formula	symmetry	theory	remark	enthalpy of formation [eV atom⁻¹]
FeRh4	I4/m, #87	PET-OMat-S (machine-learned potential)	not the ground state	-0.02
GaAl4Sb2N3	C2, #5	PET-OMAD-S (machine-learned potential)	-	-0.50